First-principles data

With HSE06 with spin–orbit coupling, we obtain for the junction between In0.625Ga0.375As0.6875Sb0.3125 and AlGaSb (Al fraction 0.9375), coherently strained to (001)-oriented InAs a valence band discontinuity ΔEv (positive if higher in the first layer) of 0.057 eV and a calculated energy gap of the second layer of 1.387 eV. Calculations on NbPt2 on a ZnO(0001) substrate with r²SCAN yield an interface energy of 0.26 J m⁻².